{"formula": "BiLaLu2O6", "sg": "Pm", "xc": "PBE", "computed smallest direct gap [eV]": 3.241}
{"formula": "BiFe2O6Sc", "sg": "R3", "case": "3 GPa", "xc": "PBEsol", "computed smallest direct gap [eV]": 0.879}
{"formula": "O5TaV", "sg": "Pm", "case": "9 GPa", "xc": "r²SCAN", "computed smallest direct gap [eV]": 1.631}
{"formula": "ordered W0.25Mo0.75S0.75Te1.25", "sg": "Cm", "case": "+1.2% [010]/[001] shear strain", "xc": "rVV10", "computed smallest direct gap [eV]": 0.700}
{"formula": "ordered Cs0.5Rb0.5I", "sg": "P-3m1", "case": "same cell size and shape as CsRbBr2", "xc": "B3PW91", "computed smallest direct gap [eV]": 5.807}
{"formula": "yttrium orthoaluminate", "sg": "R-3c", "xc": "r²SCAN", "computed smallest direct gap [eV]": 5.780}
{"formula": "ordered Sc0.6In0.4N", "sg": "R-3m", "case": "(0001) biaxial strain, ε = +0.75%", "xc": "PBE", "computed smallest direct gap [eV]": 1.924}
{"formula": "CsCdClI2", "sg": "Pmmm", "case": "-0.5% biaxial strain in the (010) plane", "xc": "PBE", "computed smallest direct gap [eV]": 1.731}
{"formula": "CaO6Zn5", "sg": "R3", "xc": "RPBE+D3", "computed smallest direct gap [eV]": 1.326}
{"formula": "rhombohedral aluminum carbide", "sg": "R-3m", "case": "uniaxially strained by +2.4% along [1-100]", "xc": "PBEsol", "computed smallest direct gap [eV]": 1.815}
{"formula": "ordered InGa0.5Al0.5S3", "sg": "R3", "xc": "PBE", "computed smallest direct gap [eV]": 1.215}
{"formula": "CsCl-type CsAu", "sg": "Pm-3m", "case": "-2.4% uniaxial strain along [001]", "xc": "PBE", "computed smallest direct gap [eV]": 1.723}
{"formula": "ordered CsCl0.5Br0.5", "sg": "P4/mmm", "xc": "PBE", "computed smallest direct gap [eV]": 4.447}
{"formula": "BaMgSe2", "sg": "R-3m", "case": "4 GPa", "xc": "PBEsol", "computed smallest direct gap [eV]": 2.139}
{"formula": "ordered SrZr0.25Ti0.75O3", "sg": "Pmmm", "case": "(010) biaxial strain, ε = +1%", "xc": "r2SCAN0", "computed smallest direct gap [eV]": 4.568}
{"formula": "wurtzite aluminum arsenide", "case": "same cell size and shape as GaAs", "xc": "r2SCAN+rVV10", "computed smallest direct gap [eV]": 2.344, "expt.": "unstrained AlAs (zincblende, F-43m): smallest direct gap = 3.0 eV"}